DFT results

Task: estimate the DFT (r2SCAN) result for ordered Mg$_{1.5}$Zn$_{0.25}$Cd$_{0.25}$CoSi (Cm, monoclinic).
Answer: average volume per atom 15 Å^3/atom

Q: What does DFT (r2SCAN) give for Hg$_2$CaGe (Fm$\bar{3}$m, cubic)?
A: The average volume per atom is 23 Å^3/atom.

Q: What does hybrid DFT (HSE06) give for Hf$_2$NbAl (Cmcm, orthorhombic) ([001] axis strained uniaxially by -3%)?
A: The average volume per atom is 19 Å^3/atom.

Task: estimate the DFT (PBEsol) result for Fe5Ir (Amm2) (remark: doubtful).
Answer: average volume per atom 11 Å^3/atom

Q: What does DFT (LDA) give for WRuCo (P63/mmc)?
A: The average volume per atom is 13 Å^3/atom.

Q: What does r²SCAN+SOC give for Cu3Ta13 (Amm2)?
A: The average volume per atom is 17 Å^3/atom.

Q: What does PET-OMAD-S (machine-learned potential) give for In$_7$P$_6$Sb (Cm, monoclinic)?
A: The average volume per atom is 27 Å^3/atom.

Q: What does hybrid DFT (HSE06) give for Ru4Rh2NiAl7 (C2/m) (at 12 GPa)?
A: The average volume per atom is 12 Å^3/atom.